Q: What does r²SCAN give for FeRhPt in Cmcm?
A: The states at the Fermi level per eV per atom of its element (Fe 3d) is 0.53, the states at the Fermi level per eV per atom of its element (Rh 4d) is 0.70 and the states at the Fermi level per eV per atom of its element (Pt 5d) is 0.40.

Q: What does HSE give for barium tetrafluoroborate in R-3m?
A: The computed least direct gap is 11.10 eV and the computed band gap with spin-orbit coupling is 11.00 eV.

Task: estimate the r²SCAN result for AgCuMgF₆ in P-31c.
Answer: mean electron effective mass 9.00 m_e

Task: estimate the r²SCAN+rVV10 shifted to the HSE06 gap result for CrV₂S₆ in P2/c.
Answer: refractive index at long wavelengths 4.26, electronic permittivity 18.2, refractive index at 589 nm 3.18, birefringence at long wavelengths 1.893, birefringence at 589 nm 0.096 and onset of direct absorption at 1 per μm 0.76 eV

Task: estimate the r²SCAN result for CeTcMnSi₂ in I-4m2.
Answer: volume 17.3 Å³/atom

Q: What does r²SCAN+rVV10 give for Ba₂TiAs₂ in Ibam?
A: The largest spin moment within a sphere is 0.56 μB.

Q: What does r²SCAN+rVV10 give for SbH₄PO₄F₆ in C2/c?
A: The formation energy is -2.01 eV/atom.

Task: estimate the r²SCAN result for Sm2Co5B2 in Cmcm.
Answer: mean Bader charge (Sm) 1.31 e, mean Bader charge (Co) -0.33 e and mean Bader charge (B) -0.49 e

Q: What does r²SCAN give for Pd₅Sb₂Se₂ in C2/m?
A: The states at the Fermi level is 0.42 per eV per atom.

Q: What does r²SCAN+rVV10 give for C8H12CoN2O4S in Pmc21?
A: The density is 1.95 g/cm³.

Q: What does r²SCAN+U give for BaCo(PO₄)₂ in C2/m?
A: The mean Bader charge (Ba) is 1.71 e, the mean Bader charge (Co) is 1.81 e, the mean Bader charge (P) is 3.87 e and the mean Bader charge (O) is -1.41 e.

Q: What does r²SCAN give for NaGd₂F₇ in R-3m?
A: The hole mass (in the ab plane) is 15 m_e and the hole mass (along c) is 12 m_e.

Q: What does r²SCAN give for Yb₂Zn₁₇ in R-3m?
A: The states at Fermi level with spin-orbit coupling is 0.63 per eV per atom.

Q: What does r²SCAN give for TiCo₄Si₂ in P4₂/mnm?
A: The resistivity times mean free path along worst axis is 15.7 ×10⁻¹⁶ Ω m² and the spin polarisation of current is 52 %.

Task: estimate the r²SCAN result for K₂NaCrH₆ in Fm-3m.
Answer: computed band gap 3.13 eV

Task: estimate the r²SCAN result for BiSbTeO6 in P-31c.
Answer: electron density of states mass 0.52 m_e, effective density of conduction states at 300 K 9.4e+18 per cm³, distance to the next conduction band 0.65 eV, hole mass 1.2 m_e, hole density of states mass 1.3 m_e and effective density of valence states at 300 K 3.5e+19 per cm³

Task: estimate the r²SCAN result for RaGaAtO₆ in P312.
Answer: formation energy -1.42 eV/atom

Task: estimate the r²SCAN result for Ta₆VAl in Pm-3.
Answer: nearest neighbours (Ta–Ta) 2.55 Å, nearest neighbours (Ta–V) 2.88 Å and nearest neighbours (Ta–Al) 2.90 Å

Task: estimate the r²SCAN result for 193Ir Mössbauer spectroscopy of TiIr₄Zn₂Ge in P4/mmm.
Answer: isomer shift against Ir metal (Ir) -0.64 mm/s

Q: What does r²SCAN+rVV10 give for InGaSe3 in P61?
A: The elastic constant (C11) is 56.6 GPa, the elastic constant (C12) is 24.9 GPa, the elastic constant (C13) is 18.9 GPa, the elastic constant (C33) is 61.4 GPa and the elastic constant (C44) is 18.7 GPa.

Q: What does r²SCAN give for NaLiNpF₆ in P-31c?
A: The volume is 13.9 Å³/atom.

Q: What does r²SCAN+rVV10 give for Rh₂S₂BrCl in Cm?
A: The nearest neighbours (Rh–S) is 2.28 Å, the nearest neighbours (Rh–Cl) is 2.50 Å and the nearest neighbours (Rh–Br) is 2.59 Å.

Q: What does r²SCAN give for YNi₄Sn in F-43m?
A: The states at the Fermi level is 0.82 per eV per atom.

Q: What does r²SCAN give for KAgB2Cl8 in R-3?
A: The mean electron effective mass is 1.10 m_e.